{"formula": "InGaAl2BSb5", "sg": "Cm", "xc": "r2SCAN", "remark": "doubtful: the gap is so narrow that the bands may be inverted", "me* [m_e]": 0.08}
{"formula": "CsSiN", "sg": "P4/nmm", "xc": "PBEsol", "remark": "doubtful: the cells may differ in a second way, such as a distortion that only some of them made, so their differences needn't come from the stated change", "me* [m_e]": 1.82}
{"formula": "monoclinic CuAgSc2S3Te", "sg": "#8", "case": "at the lattice parameters of CuAgAl2S3Te", "xc": "PBEsol", "me* [m_e]": 0.66}
{"formula": "CO2", "sg": "C2/c", "case": "at 1.5 GPa", "xc": "LDA", "me* [m_e]": 0.71}